At the LAK level, Al-for-Hf substitution in a monoclinic HfO2(010) stack with TiN(001) electrodes on both sides and 7.5 extra O per nm² (in the m-HfO2 dielectric, 10.8 Å from the terminating plane of the electrode at interface 2, first shell of 7 O, density per area 9.4×10¹³ cm⁻²) (remark: one site in one model; not checked against measurements) shows a formation energy at the electrode's Fermi level (against fcc Al and hcp Hf) of 2.82 eV.